First-principles data

Task: estimate the HSE06 hybrid DFT result for NaP (sodium monophosphide) [P2₁2₁2₁, No. 19].
Answer: calculated minimum vertical gap between the valence and conduction bands 1.61 eV